RbKNa4H6 in C2/m, monoclinic | MACE-MPA-0 (machine-learned potential) | VRH shear modulus G 10.04 GPa | modulus of elasticity (Hill average) 24.95 GPa | highest zone-center phonon frequency of the computed cell 926.2 cm-1 | energy of mixing ΔE_mix (reference states: KNa2H3 and RbNa2H3, both in space group Immm) 2.828 meV per atom | Poisson's ratio (Voigt–Reuss–Hill average) 0.242 | speed of sound (longitudinal, polycrystalline) 4.134 km s⁻¹
LuBiV2O8 in I-4m2, tetragonal | r2SCAN | D_calc 6.247 g/cm³ | average nearest-neighbor distance 1.816 Å | unit-cell parameter a 7.175 Å | unit-cell edge length c 6.339 Å | mean interatomic distance between bismuth and its 8 nearest neighbouring atoms 2.423 Å | mean interatomic distance between lutetium and its 8 nearest neighbouring atoms 2.355 Å
Pt3SeS5 in P3m1 | r2SCAN+D3(BJ) | unit-cell parameter a 3.578 Å | unit-cell edge length c 15.39 Å | D_calc 8.025 g/cm³ | average nearest-neighbor distance 2.404 Å
Cd2ThS4 in Cmmm, orthorhombic, on the lattice of Ca2ThS4 | DD-RSH-CAM+SOC | theoretical electronic band gap 1.42 eV
CdZnAl3InO8 in Cm, monoclinic | PBEsol | one-third of the trace of the high-frequency dielectric tensor 4.033 | directionally averaged long-wavelength refractive index 2.008
Ta2Co in I4/mcm, tetragonal | HSEsol | mean density of states in a window of roughly ±0.4 eV centred on E_F 0.631 states/eV per atom
CsCl-type RhIn, -3% biaxial strain in the (001) plane | BEEF-vdW (remark: without LO-TO splitting) | maximum zone-center phonon frequency (no LO-TO splitting) 174 cm-1
MgZn2Ge3As6 in C2, monoclinic | MS1 (remark: doubtful: it includes the strain energy of another functional's geometry) | heat of formation -0.17 eV atom⁻¹
SiGe5N8 in Cc, monoclinic | LDA | mean atomic volume 11.7 Å^3/atom
La2TaNb3Co4 in C222, orthorhombic | r2SCAN (remark: without LO-TO splitting) | maximum zone-center phonon frequency (no LO-TO splitting) 260 cm-1
MgAgCu2 in P4/mmm, on the lattice of MgRhCu2 | PBEsol | basal-plane ρλ 7.387 10⁻¹⁶ Ω m² | c-axis resistivity–mean free path product 7.456 10⁻¹⁶ Ω m²
Ti2CrN in R-3m, rhombohedral | HSE06 (remark: doubtful; without LO-TO splitting) | maximum zone-center phonon frequency (no LO-TO splitting) 591 cm-1